First-principles data

G0W0@r2SCAN + r2SCAN+rVV10 relaxation energies predicts that Ca_W in 2H-tungsten diselenide (remark: not converged with the cell's size; not checked against measurements) has an ε(−/0) − Ev of 0.29 eV.
r2SCAN+rVV10 + spin-orbit coupling gives Cl on Se's site in free-standing monolayer WSSe (Janus 2H) (remark: such values missed their lab check) an ε(0/+) − Ev of 0.95 eV, an Ec − ε(0/+) of 0.63 eV, a charge-state transition energy E(+1/0) on the absolute vacuum scale of -4.48 eV, an ε(−/0) − Ev of 1.71 eV, an Ec − ε(−/0) of -0.14 eV and a charge-state transition energy E(0/-1) on the absolute vacuum scale of -3.71 eV.
r²SCAN predicts that an isolated Ca atom dissolved in sp²-bonded a-BN (energetically preferred site of each cell, arithmetic mean over cells) (remark: not checked against measurements; the glass is a bond-switching model; the guest binds to a flaw of the glass in some cells; a charge between them is left out, as it didn't stay on the guest) has an ε(0/2+) − Ev of 0.87 eV.
r²SCAN predicts that an Ru atom dissolved interstitially in amorphous Ta3N5 (energetically preferred site of each cell, arithmetic mean over cells) (remark: not checked against measurements; a learned potential made the glass; charge or spin leaves the guest in some cells) has an ε(+/2+) − Ev of 1.33 eV and an ε(0/+) − Ev of 1.44 eV.
r2SCAN+rVV10 with HSE06 band edges + a hydrogenic model with r2SCAN's band mass gives Na_i in 2H-molybdenum diselenide (remark: a lower state may be missing) an ε(0/+) − Ev of 1.34 eV and an Ec − ε(0/+) of 0.05 eV.
HISS predicts that As_Si in β-silicon nitride (spin state with total moment 0 μB for defect charge +1 and 1 μB for defect charge 0) (remark: one charge is never the lowest (negative U); this method missed its lab check) has an ε(0/+) − Ev of 4.34 eV and an Ec − ε(0/+) of 2.29 eV.
HSE06 predicts that Ru on B's site in h-BN in P63/mmc (remark: less sure for a partly filled d or f shell; a charge may not be stable; the host's gap may be too narrow) has an ε(3−/2−) − Ev of 5.42 eV and an Ec − ε(3−/2−) of 0.09 eV.
HSE06 gives Ti_i in 4H-silicon carbide (remark: a lower state may be missing; less sure for a partly filled d or f shell; the host's gap may be too narrow; this method missed its lab check) an ε(2+/3+) − Ev of 0.73 eV, an Ec − ε(2+/3+) of 2.41 eV, an ε(+/2+) − Ev of 1.89 eV, an Ec − ε(+/2+) of 1.25 eV, an ε(0/+) − Ev of 2.82 eV and an Ec − ε(0/+) of 0.32 eV.
r2SCAN with HSE06 band edges + a hydrogenic model with r2SCAN's band mass predicts that B_O in cubic STO (remark: the host's gap is unsure) has an ε(0/+) − Ev of 3.33 eV and an Ec − ε(0/+) of 0.00 eV.
r²SCAN gives Cd_Si in zincblende SiGe in F-43m (alloy with ordered site occupancies, energetically preferred defect structure taken separately for each charge) (remark: not checked against measurements) an ε(2−/−) − Ev of 0.41 eV, a rate of change with pressure of ET − EV for the (-1/-2) level of 2 meV/GPa and a pressure derivative of the (-1/-2) level depth below the conduction-band minimum of -20 meV/GPa.
DD-PBE0 on r2SCAN geometries gives interstitial Ga in a-SiOₓ with stoichiometry parameter x = 1.5 (energetically preferred site of each cell, arithmetic mean over cells) (remark: not checked against measurements; the glass is a bond-switching model; a charge between them is left out, as it didn't stay on the guest) an ε(+/3+) − Ev of 0.45 eV.
G0W0@r2SCAN + r2SCAN relaxation energies gives H_O in alpha-quartz germania in P3_121 (remark: the host's gap may be too narrow; the carriers probably lie mostly on the host's atoms; not converged with the cell's size; not checked against measurements) an ε(−/0) − Ev of 5.32 eV.
DD-RSH-CAM predicts that interstitial Ni in wurtzite GaN in P63mc (remark: a lower state may be missing; less sure for a partly filled d or f shell; this method missed its lab check) has an ε(+/2+) − Ev of 2.47 eV and an Ec − ε(+/2+) of 1.16 eV.
DD-PBE0 on r2SCAN geometries predicts that an interstitial Sb in OSG (SiCOH) (a quarter of bridging linkages CH2) (energetically preferred site of each cell, arithmetic mean over cells) (remark: not checked against measurements; the glass is a bond-switching model) has an ε(2+/3+) − Ev of 1.20 eV, an ε(+/2+) − Ev of 1.60 eV, an ε(0/+) − Ev of 3.74 eV and an ε(−/0) − Ev of 6.13 eV.
HSE06 gives V_S in free-standing monolayer 2H-MoS2 (remark: such values missed their lab check) an ε(0/+) − Ev of -0.15 eV, an Ec − ε(0/+) of 2.37 eV, a charge-state transition energy E(+1/0) on the absolute vacuum scale of -6.52 eV, an ε(−/0) − Ev of 1.75 eV, an Ec − ε(−/0) of 0.47 eV and a charge-state transition energy E(0/-1) on the absolute vacuum scale of -4.62 eV.
r²SCAN predicts that a vacancy of P in zinc-blende InP in F-43m (in its lowest form at each charge) has an ε(−/+) − Ev of 0.77 eV, a rate of change with pressure of ET − EV for the (+1/-1) level of -52 meV/GPa and a pressure derivative of the (+1/-1) level depth below the conduction-band minimum of 137 meV/GPa.
r²SCAN predicts that a vacancy of Al next to interstitial H in wurtzite AlN in P63mc (in its lowest form at each charge) (remark: not checked against measurements) has an ε(2−/−) − Ev of 1.86 eV, a rate of change with pressure of ET − EV for the (-1/-2) level of 8 meV/GPa and a pressure derivative of the (-1/-2) level depth below the conduction-band minimum of 34 meV/GPa.
HSE06 predicts that Mo_i in alpha-aluminium fluoride (remark: a lower state may be missing; less sure for a partly filled d or f shell; the host's gap may be too narrow; this method missed its lab check) has an ε(2+/3+) − Ev of 4.19 eV, an Ec − ε(2+/3+) of 6.34 eV, an ε(+/2+) − Ev of 6.34 eV, an Ec − ε(+/2+) of 4.20 eV, an ε(0/+) − Ev of 7.45 eV and an Ec − ε(0/+) of 3.09 eV.
DD-RSH-CAM predicts that Au_Zr in monoclinic zirconium dioxide (remark: spin-orbit coupling matters here, and is left out; less sure for a partly filled d or f shell) has an ε(−/+) − Ev of 1.80 eV, an Ec − ε(−/+) of 4.48 eV, an ε(2−/−) − Ev of 3.73 eV, an Ec − ε(2−/−) of 2.56 eV, an ε(3−/2−) − Ev of 4.04 eV and an Ec − ε(3−/2−) of 2.25 eV.
G0W0@r2SCAN + r2SCAN relaxation energies gives Br_Ge in tetragonal GeSi3 in P-4m2 (alloy with an ordered atomic arrangement) (remark: not converged with the cell's size; not checked against measurements) an ε(0/+) − Ev of 0.78 eV.
G0W0@r2SCAN + r2SCAN relaxation energies predicts that N_i in zincblende aluminum phosphide (remark: a lower state may be missing; not converged with the cell's size; not checked against measurements) has an ε(0/+) − Ev of 0.65 eV and an ε(−/0) − Ev of 1.81 eV.
HISS gives C_i in alpha-aluminum oxide in R-3c (total magnetic moment 1 μB for q = +1 and 0 μB for q = 0, metastable configuration at q = +1) (remark: one charge is never the lowest (negative U); this method missed its lab check) an ε(0/+) − Ev of 4.29 eV and an Ec − ε(0/+) of 5.16 eV.
r2SCAN+rVV10 + spin-orbit coupling predicts that two adjacent S vacancies on the same face of suspended single-layer 1T-PtS2 (remark: an unsure charge correction; such values missed their lab check) has an ε(+/2+) − Ev of -0.62 eV, an Ec − ε(+/2+) of 2.64 eV and a charge-state transition energy E(+2/+1) on the absolute vacuum scale of -7.22 eV.
HSE06 predicts that substitutional Mo on the Hf site in freestanding 1T-HfS2 monolayer (remark: the defect holds the carrier little better than the perfect sheet does; such values missed their lab check) has an ε(+/2+) − Ev of -0.16 eV, an Ec − ε(+/2+) of 2.34 eV and a charge-state transition energy E(+2/+1) on the absolute vacuum scale of -7.22 eV.
r²SCAN predicts that a substitutional nitrogen impurity (N_O) in amorphous In-Ga-Zn-O of composition In:Ga:Zn = 2:3:1 (at an O position whose bonds measured 1.84 and 1.85 Å to Ga and 2.16 Å to In before the defect was introduced) (remark: a learned potential made the glass; not checked against measurements, and a related check on crystals missed; one site in one model) has an ε(−/+) − Ev of 0.39 eV.
DD-RSH-CAM gives Mg_Ga in monoclinic GaAl7N8 in Cm (alloy with an ordered atomic arrangement) (remark: this method missed its lab check) an ε(−/0) − Ev of 1.26 eV and an Ec − ε(−/0) of 4.73 eV.
HSE06 predicts that Si_F in rhombohedral yttrium oxyfluoride (remark: a charge may not be stable; the carriers may be the host's own; the host's gap may be too narrow) has an ε(4−/3−) − Ev of 6.37 eV and an Ec − ε(4−/3−) of 0.26 eV.
r2SCAN+rVV10 predicts that N_S in free-standing monolayer 2H-WS2 (remark: such values missed their lab check) has an ε(0/+) − Ev of -0.15 eV, an Ec − ε(0/+) of 2.12 eV, a charge-state transition energy E(+1/0) on the absolute vacuum scale of -6.10 eV, an ε(−/0) − Ev of 0.89 eV, an Ec − ε(−/0) of 1.08 eV and a charge-state transition energy E(0/-1) on the absolute vacuum scale of -5.06 eV.
r2SCAN+rVV10 gives a single oxygen atom adsorbed on a suspended MoSi2N4 monolayer (remark: such values missed their lab check) an ε(0/+) − Ev of -0.44 eV, an Ec − ε(0/+) of 2.34 eV, a charge-state transition energy E(+1/0) on the absolute vacuum scale of -5.91 eV, an ε(−/0) − Ev of 0.48 eV, an Ec − ε(−/0) of 1.43 eV and a charge-state transition energy E(0/-1) on the absolute vacuum scale of -5.00 eV.
r²SCAN gives an extra In atom in organosilicate glass (SiCOH) with one methyl group to three Si (mean over cells' lowest sites) (remark: not checked against measurements; the glass is a bond-switching model) an ε(0/+) − Ev of 4.47 eV.
DD-PBE0 on r2SCAN geometries gives an Ga atom dissolved interstitially in amorphous Si3N4 (energetically preferred site of each cell, arithmetic mean over cells) (remark: not checked against measurements; a learned potential made the glass; the guest binds to a flaw of the glass in some cells) an ε(+/3+) − Ev of 1.70 eV.
r2SCAN with HSE06 band edges predicts that Si on O's site in ferroelectric LiTaO3 in R3c (remark: the host's gap is unsure) has an ε(2+/4+) − Ev of 4.29 eV, an Ec − ε(2+/4+) of 1.15 eV, an ε(0/2+) − Ev of 4.62 eV, an Ec − ε(0/2+) of 0.82 eV, an ε(2−/0) − Ev of 4.71 eV and an Ec − ε(2−/0) of 0.73 eV.